DFT results

| Crystal | Space group | Functional | Mean voltage with Li down to 1.5 V [V] | Capacity for Li down to 1.5 V [mAh/g] | Change of volume with Li down to 1.5 V [%] |
|---|---|---|---|---|---|
| F8SnZr | P4_2/m | DFT (r2SCAN) | 2.61 | 444 | -11 |